First-principles data

adsorption structure of MoCl₅ on bare, non-hydroxylated m-HfO₂(1̄11) (non-dissociative adsorption, θ = 0.76 nm⁻²) was studied in rev-vdW-DF2//r2SCAN+rVV10 (remark: not checked against measurements; at best metastable, as a reacted form is lower in r2SCAN+rVV10), where its adsorption energy (negative if bound) equals -3.02 eV.
Within r2SCAN-D4//PBE0-D3(BJ), the gas-phase reaction Zn(C2H5)(dmap) → Zn(dmap) + C2H5 (dmap: 1-dimethylamino-2-propoxide) (remark: not checked against measurements) is found to have a reaction enthalpy at 298 K of 263.1 kJ/mol.